{"compound": "Mg2SSe", "space_group": "Fmmm", "method": "DFT (r2SCAN)", "density [g/cm³]": 3.499, "mean distance to the nearest neighbour [Å]": 2.627, "lattice constant a [Å]": 7.536, "lattice constant b [Å]": 10.66, "lattice constant c [Å]": 15.09}
{"compound": "Ta2Nb7", "space_group": "C2/m", "system": "at 2 GPa", "method": "DFT (r2SCAN)", "density [g/cm³]": 10.47, "mean distance to the nearest neighbour [Å]": 2.820, "shortest distance from Nb to its first shell of neighbours [Å]": 2.807, "longest distance from Nb to its first shell of neighbours [Å]": 3.344, "change in volume [%]": -1.080}
{"compound": "Cs2CuSnTeSe3", "space_group": "Cm", "method": "hybrid DFT (HSE06)", "density [g/cm³]": 4.843, "mean distance to the nearest neighbour [Å]": 2.783, "lattice constant a [Å]": 7.227, "lattice constant b [Å]": 13.13, "lattice constant c [Å]": 6.880, "β of the conventional cell [°]": 121.4}
{"compound": "SrOsF6", "space_group": "R-3m", "method": "DFT-PBEsol", "density [g/cm³]": 6.099, "mean distance to the nearest neighbour [Å]": 2.033, "lattice constant a [Å]": 7.231, "lattice constant c [Å]": 7.068, "mean distance from the Sr site to its 12 nearest neighbours [Å]": 2.713}
{"compound": "rhombohedral ZnPb4Se5", "space_group": "R-3m", "method": "hybrid DFT (HSE06)", "density [g/cm³]": 7.921, "mean distance to the nearest neighbour [Å]": 2.974, "lattice constant a [Å]": 4.232, "lattice constant c [Å]": 52.27, "mean distance from the Zn site to its 6 nearest neighbours [Å]": 2.793}
{"compound": "cubic Mo12IrPt3", "space_group": "Fm-3", "method": "DFT (r2SCAN)", "density [g/cm³]": 12.92, "mean distance to the nearest neighbour [Å]": 2.562, "lattice constant a [Å]": 9.972, "mean distance from the Pt site to its 12 nearest neighbours [Å]": 2.789}
{"compound": "orthorhombic Co2Pd3Ni3", "space_group": "Pmmm", "method": "DFT-PBEsol", "density [g/cm³]": 10.50, "mean distance to the nearest neighbour [Å]": 2.531, "lattice constant a [Å]": 3.602, "lattice constant b [Å]": 3.677, "lattice constant c [Å]": 7.323, "mean distance from the Co site to its 12 nearest neighbours [Å]": 2.579}
{"compound": "orthorhombic MgGa2GeN4", "space_group": "Pmm2", "method": "DFT (r2SCAN)", "density [g/cm³]": 5.208, "mean distance to the nearest neighbour [Å]": 1.886, "lattice constant a [Å]": 3.187, "lattice constant b [Å]": 6.484, "lattice constant c [Å]": 4.512, "mean distance from the Ge site to its 4 nearest neighbours [Å]": 1.889}
{"compound": "monoclinic Sr3V2O8", "space_group": "C2/m", "method": "hybrid DFT (HSE06)", "density [g/cm³]": 4.437, "mean distance to the nearest neighbour [Å]": 1.878, "lattice constant a [Å]": 9.774, "lattice constant b [Å]": 5.642, "lattice constant c [Å]": 7.439, "β of the conventional cell [°]": 116.0}
{"compound": "hexagonal NbSi", "space_group": "P63/mmc", "method": "DFT (r2SCAN)", "density [g/cm³]": 6.258, "mean distance to the nearest neighbour [Å]": 2.661, "lattice constant a [Å]": 3.048, "lattice constant c [Å]": 7.982, "shortest distance from Nb to another atom [Å]": 2.661}
{"compound": "Gd2Pd6In", "space_group": "P-3m1", "method": "DFT-PBEsol", "density [g/cm³]": 10.64, "mean distance to the nearest neighbour [Å]": 2.671, "lattice constant a [Å]": 5.662, "lattice constant c [Å]": 6.003, "mean distance from the Gd site to its 15 nearest neighbours [Å]": 3.221}
{"compound": "orthorhombic BaMgAg2Al", "space_group": "F222", "system": "F222 ordered phase", "method": "DFT (r2SCAN)", "density [g/cm³]": 5.357, "mean distance to the nearest neighbour [Å]": 2.859, "lattice constant a [Å]": 6.361, "lattice constant b [Å]": 12.26, "lattice constant c [Å]": 19.29}